r²SCAN run on Pb4S2SeTe (space group R3m) (remark: doubtful) finished: mean electron effective mass = 0.16 m_e
PBEsol run on TaNbS2Te2 (space group P-6m2), Br substituting for Te, 25% Br (remark: doubtful) finished: density of states within about 0.4 eV of the Fermi level = 0.634 states/eV per atom
r²SCAN run on Ti2Si3C5 (space group R3m), neutral V_Ti defect (site 1 of 2), 40-atom cell, chemical potentials of the pure elements (remark: doubtful: it includes the strain energy of another functional's geometry) finished: formation energy = 7.65 eV
PBE0@PBE run on pentalithium aluminate(010) surface (space group Pmmn), 9.6 Å thick finished: calculated band gap = 5.35 eV
PBEsol run on Zr-Fe compound Zr2Fe (space group I4/mcm), neutral Fe_i defect, 24-atom supercell finished: density of states within about 0.4 eV of the Fermi level = 1.040 states/eV per atom
HSE06@PBE run on NaLiSb2Se4(010) surface (space group Cm), 5.7 Å thick finished: calculated band gap = 1.06 eV
AM05 run on Mg2ZnO3 (magnesium zinc oxide) (space group P2/m), Al_Zn defect, 1 of 8 replaced finished: calculated widest gap near the Fermi level = 2.649 eV, calculated gap between filled and empty levels = 0.000 eV
PBEsol run on Sc6FeSb2 (scandium iron antimonide) (space group P-62m) finished: density of states within about 0.4 eV of the Fermi level = 0.971 states/eV per atom